Calculated properties

Compound & Symmetry & Case & Method & Remark & Energy with respect to the ferromagnetically initialized state [meV per Ni atom] \\
\hline
NiPt2Mg & P4/mmm, #123 & spins alternating (001) planes & mBEEF & doubtful: it includes the strain energy of another functional's geometry & 9.12 \\
Ni6PtPd & P-6m2, #187 & spins alternating (0001) planes & BLYP & doubtful: it includes the strain energy of another functional's geometry & 69.03 \\